Q: What does DD-PBE0 give for F on O's site in amorphous In-Ga-Zn oxide (In:Ga:Zn = 10:1:1) (at an O site originally bonded to Ga at 1.86 Å, Ga at 1.87 Å, Zn at 1.97 Å) (remark: a learned potential made the glass; not checked against measurements; one site in one model)?
A: The energy of the oxygen vacancy filling reaction with half a molecule of F2 (defect charge 0 unfilled and +1 filled, Fermi level at the conduction band minimum, negative if favoured) is -5.08 eV and the energy of the oxygen vacancy filling reaction with half a molecule of F2 (defect charge +2 unfilled and +1 filled, Fermi level at the conduction band minimum, negative if favoured) is -3.76 eV.

Task: estimate the r²SCAN with half a core hole result for an O atom (neighbours Ga at 1.87 Å (which has 4 O), In at 2.13 Å (4 O), In at 2.16 Å (5 O); 2.76 Å from the defect) at an O vacancy (charge 0; the missing O was bonded to 1 In, 1 Ga and 2 Zn; nearest metals Ga at 1.7 Å, Zn at 1.9 Å, Zn at 2.0 Å, In at 2.9 Å and Ga at 3.2 Å) in amorphous In-Ga-Zn-O (In:Ga:Zn = 4:2:3) (spectrum broadened by 1 eV, photon energies calibrated using the experimental ZnO peak) (remark: not checked against measurements; a learned potential made the glass).
Answer: X-ray absorption cross-section σ at O K-edge peak 1 of 3 0.88 Mb, peak absorption cross section at the oxygen K edge (2nd peak out of 3) 0.72 Mb and oxygen K-edge X-ray absorption cross section at peak 3 of 3 1.00 Mb

Q: What does ωB97X-D3(BJ) give for gaseous PH2(SiH3) (name: (silyl)phosphine)?
A: The stockholder (Hirshfeld) charge on P is -0.04 e, the q_Hirshfeld of each terminal H on the central P is 0.01 e and the total charge of the silyl moiety in the Hirshfeld scheme is 0.03 e.

Q: What does rev-vdW-DF2 give for atomic Br adlayer on Mo(321) (surface cell area 1.11 nm²)?
A: The eΦ at an adsorbate coverage of 8.1 per nm² is 4.96 eV, the average Bader charge per adsorbate at a coverage of 8.1 nm⁻² is -0.47 e, the eΦ at an adsorbate coverage of 9.0 per nm² is 4.85 eV, the average Bader charge per adsorbate at a coverage of 9.0 nm⁻² is -0.45 e, the eΦ at an adsorbate coverage of 10.8 per nm² is 4.79 eV and the average Bader charge per adsorbate at a coverage of 10.8 nm⁻² is -0.43 e.

Task: estimate the DFT (PBEsol) result for rocksalt-structured AlN with 12.5% of its cation sites taken by Mg and 12.5% by Zr (0 GPa, Al36Mg6Zr6N48 quasirandom supercell, single configuration) (remark: the same calculation in HSE06 missed its lab check).
Answer: calculated E_gap (counting any defect levels) 1.6 eV

Q: What does harmonic transition-state theory on rev-vdW-DF2 give for the surface reaction Al(CH3)3F* + TiF3* ⟶ Al(CH3)2F* + Ti(CH3)F3* on the Al-terminated Al3Ti(110) slab (remark: this method missed its lab check on barriers)?
A: The log10 of the forward reaction rate per site in s⁻¹ at unit coverages and 200 °C is 11.1, the log10 of the forward reaction rate per site in s⁻¹ at unit coverages and 300 °C is 11.4, the log10 of the forward reaction rate per site in s⁻¹ at unit coverages and 400 °C is 11.5 and the log10 of the reverse rate coefficient in s⁻¹ per surface site at 300 °C, for unit coverages of the reacting species is 3.5.

Task: estimate the r²SCAN-D4//ωB97X-D3(BJ) result for gaseous AlMe2(CH2tBu) (name: dimethyl(neopentyl)aluminium) (remark: not checked against measurements; the ion is at best metastable).
Answer: EA_ad 0.16 eV and VDE of the anion 0.90 eV

Task: estimate the transition-state theory with Eckart tunneling on PBE0-D3(BJ)//ωB97X-D3(BJ) result for the gas-phase reaction Al(CH3CH(CH3)O)(CH3)2 + Si(NH2)4 → Al(CH3)2(NH2) + Si(NH2)3(OCH(CH3)2) (second reactant: a molecular model of an amino group; surface modeled: silicon nitride) (remark: not checked against measurements; the pair has a much lower bound form, so the molecule may stay on the site instead; overstated, as the saddle lies below the reactants).
Answer: log10 of the bimolecular rate constant in cm³/(molecule·s) at 100 °C (high-pressure limit) -9.8, log10 of the bimolecular rate constant in cm³/(molecule·s) at 200 °C (high-pressure limit) -11.1, log10 of the bimolecular rate constant in cm³/(molecule·s) at 300 °C (high-pressure limit) -12.0 and log10 of the bimolecular rate constant in cm³/(molecule·s) at 400 °C (high-pressure limit) -12.7

Q: What does DD-PBE0 on r²SCAN+rVV10 geometries give for perovskite SrTiO3 with 2 Y substituting for Sr and 1 Sr vacancy per 8 formula units (most stable arrangement identified, unstressed, Pmm2 (No. 25)) (remark: not checked against measurements)?
A: The calculated E_gap is 3.5 eV.

Task: estimate the DFT (PBEsol) result for the amorphous phase of Rh2Si (quenched from the melt) (remark: a learned potential made the glass).
Answer: Si-to-closest-Si separation (typ.) 2.95 angstrom, typical nearest-neighbor distance d_NN from Si sites to Rh atoms 2.33 angstrom and Rh-to-closest-Rh separation (typ.) 2.68 angstrom

Q: What does r²SCAN+rVV10 give for tetragonal (P42/nmc) HfO2 with Sc on 3.12% of the cation sites and F on 1.56% of the anion sites (stress-free, one quasi-random Hf31ScO63F cell)?
A: The F effective coordination number is 2.7 and the average first-shell bond length of F is 2.189 angstrom.

Task: estimate the DFT (r2SCAN) result for an O atom (bonded to 3 In and 1 Zn; 3.32 Å from the defect) at interstitial H (charge -1; as H on metal; nearest metals Zn at 1.7 Å, Zn at 1.8 Å, In at 2.6 Å, In at 2.9 Å and Ga at 3.0 Å) in amorphous In-Ga-Zn-O (In:Ga:Zn = 5:1:6) (remark: such values missed their lab check; a learned potential made the glass; usually not the lowest form at this charge).
Answer: ¹⁷O QCC (C_Q) -2.54 MHz and EFG tensor asymmetry 0.73

Q: What does DFT (r2SCAN) give for AlN [P6_3mc, no. 186] (wurtzite phase, tensile loading along [0001] at a fixed pressure of −2 GPa, remaining stresses relaxed, stress and strain measured from the hydrostatically loaded crystal)?
A: The lateral strain in the [2-1-10] direction at 15% elongation is -1.2 %, the lateral strain in the [2-1-10] direction at 16.2% elongation is -1.1 % and the lateral strain in the [2-1-10] direction at 17.5% elongation is -1.1 %.

Q: What does r²SCAN+rVV10 give for an O atom (in CO; bonded to C, and to 2 W of the surface) of the adsorbed product of the step Mo(CO)6 → Mo(CO)5* + CO* on bare (110)-oriented tungsten surface (θ = 0.88 nm⁻²) (remark: the product may have lower forms)?
A: The bonded O–C distance is 1.27 angstrom, the closest O–W contact distance to the surface is 2.32 angstrom, the longest O–W bond length to the surface is 2.35 angstrom and the vertical offset Δz from the highest non-H atom of the pre-adsorption surface is 2.0 angstrom.

Q: What does hybrid DFT (HSE06) give for an iodine-for-carbon substitution (IC) in 4H-SiC (at the 2b Wyckoff position with 4 Si nearest neighbours, average distance 1.88 Å) (remark: the host's gap may be too narrow)?
A: The (3+/2+) thermodynamic transition level above the valence band edge is 1.75 eV, the (3+/2+) thermodynamic transition level below the conduction band edge is 1.38 eV, the (0/-) thermodynamic transition level above the valence band edge is 2.75 eV and the (0/-) thermodynamic transition level below the conduction band edge is 0.39 eV.

Task: estimate the DFT (r2SCAN) result for CoNb4Si [P4/mcc, no. 124] (structure optimized with r2SCAN).
Answer: ⟨v_F⟩ 2.44 ×10⁵ m/s